First-principles data

At the r²SCAN on HSE06 geometries level, Au on Si's site next to Te on Si's site in diamond cubic Si (space group Fd-3m) (charge +1, spin 1, about C3v symmetry, nucleus: Si with 4 Si at 2.34 to 2.36 Å, 5.79 Å from the atom with the most spin, mean of 3 alike) (remark: the ground state is unsure; the isotropic part lacks core polarization) shows a ²⁹Si isotropic hyperfine coupling constant of -6.85 MHz and an anisotropic HF interaction constant b for ²⁹Si (defined by A∥ = a + 2b) of -1.55 MHz.
At the PBEsol on HSE06 geometries level, Ag on Si's site in 4H-SiC (space group P63mc) (4H polytype, charge -1, spin 1, on the hexagonal site of Si, about C3v symmetry, nucleus: Si with 4 C at 1.81 to 1.90 Å, 3.31 Å from the atom with the most spin, mean of 3 alike) (remark: the isotropic part lacks core polarization) shows a ²⁹Si isotropic hyperfine coupling constant of -4.47 MHz and an anisotropic HF interaction constant b for ²⁹Si (defined by A∥ = a + 2b) of -0.53 MHz.
At the r²SCAN on HSE06 geometries level, the silicon-silicon pair (Si$_\text{B}$–Si$_\text{B}$) in h-boron nitride (space group P6$_3$/mmc, #194) (at the measured lattice, charge +1, spin 1/2, about C1 symmetry, nucleus: Si with 4 N at 1.65 to 1.93 Å, part of the defect, 2.81 Å from the atom with the most spin) (remark: the isotropic part lacks core polarization) shows a ²⁹Si isotropic hyperfine coupling constant of 2.23 MHz and an anisotropic HF interaction constant b for ²⁹Si (defined by A∥ = a + 2b) of -0.80 MHz.
According to DFT-HSE06, a chromium dopant on a silicon site in disilicon dinitride oxide (space group Cmc2$_1$, #36) (charge +1, spin 1/2, about C1 symmetry, nucleus: Si with 1 O at 1.61 Å and 3 N at 1.71 to 1.75 Å, 3.12 Å from the atom with the most spin) (remark: the isotropic part lacks core polarization) has a ²⁹Si isotropic hyperfine coupling constant of -21.1 MHz and an anisotropic HF interaction constant b for ²⁹Si (defined by A∥ = a + 2b) of -1.70 MHz.
At the DFT-HSE06 level, the silicon-silicon pair (Si$_\text{N}$–Si$_\text{N}$) in beta-silicon nitride (space group P6$_3$/m, #176) (charge -1, spin 1/2, on the N site with 3 Si at a mean 1.73 Å and the N site with 3 Si at a mean 1.73 Å, about C1 symmetry, nucleus: Si with 4 Si at 2.17 to 2.25 Å, part of the defect, 2.17 Å from the atom with the most spin) (remark: this charge is never the stable one; the isotropic part lacks core polarization) shows a ²⁹Si isotropic hyperfine coupling constant of -9.07 MHz and an anisotropic HF interaction constant b for ²⁹Si (defined by A∥ = a + 2b) of -2.03 MHz.
At the DD-PBE0 on HSE06 geometries level, the silicon-nitrogen pair (Si$_\text{C}$–N$_\text{C}$) in diamond (carbon) (charge 0, spin 1/2, about Cs symmetry, nucleus: Si with 1 N at 1.65 Å and 3 C at 1.73 to 1.74 Å, part of the defect, 2.7 Å from the atom with the most spin) (remark: the isotropic part lacks core polarization) shows a ²⁹Si isotropic hyperfine coupling constant of 0.85 MHz and an anisotropic HF interaction constant b for ²⁹Si (defined by A∥ = a + 2b) of -0.59 MHz.
According to r²SCAN on HSE06 geometries, the copper-gallium pair (Cu$_\text{i}$–Ga$_\text{Si}$) in α-quartz silica (space group P3$_2$21, #154) (charge +1, spin 1/2, about C1 symmetry, nucleus: Si with 4 O at 1.59 to 1.64 Å, 2.82 Å from the atom with the most spin) (remark: the isotropic part lacks core polarization) has a ²⁹Si isotropic hyperfine coupling constant of 3.88 MHz and an anisotropic HF interaction constant b for ²⁹Si (defined by A∥ = a + 2b) of 0.58 MHz.
At the PBEsol on HSE06 geometries level, a palladium dopant on a silicon site in zinc-blende Si$_{0.5}$Ge$_{0.5}$ (an ordered alloy, charge +1, spin 1/2, about C3v symmetry, nucleus: Si with 4 Ge at 2.40 Å, 10.02 Å from the atom with the most spin, mean of 3 alike) (remark: sensitive to the k-mesh; rough, as it's sensitive to the k-mesh; the isotropic part lacks core polarization) shows a ²⁹Si isotropic hyperfine coupling constant of -3.49 MHz and an anisotropic HF interaction constant b for ²⁹Si (defined by A∥ = a + 2b) of -1.22 MHz.